We ran SevenNet-l3i5 (machine-learned potential) on CoAuSe4 in P21/c (remark: without LO-TO splitting) and found that its ω_max(Γ) is 237 cm-1.
When Cd₅S₂SeTe₂ in R3m is calculated with Stillinger-Weber (force field) (remark: without LO-TO splitting), the ω_max(Γ) is 355 cm-1.
When tantalum niobium tungsten oxide (TaNbW₂O₈) in Cmm2 is calculated with DFT (PBEsol) (remark: without LO-TO splitting), the ω_max(Γ) is 769 cm-1.
When scandium aluminum nitride (Sc₄AlN₅) in Immm is calculated with DFT (PBEsol) (remark: without LO-TO splitting), the ω_max(Γ) is 690 cm-1.
When TiTaRu2 in P4/mmm is calculated with PET-OMat-S (machine-learned potential) (remark: without LO-TO splitting), the ω_max(Γ) is 270 cm-1.
When Au6Ag in C2/m is calculated with EAM (force field) (remark: without LO-TO splitting), the ω_max(Γ) is 142 cm-1.
We ran DFT (PBEsol) on In₃PAsSb in P3m1 (remark: without LO-TO splitting) and found that its ω_max(Γ) is 302 cm-1.
When W2MoSi6 in C222 is calculated with PET-MAD-S 1.6 (machine-learned potential) (remark: without LO-TO splitting), the ω_max(Γ) is 425 cm-1.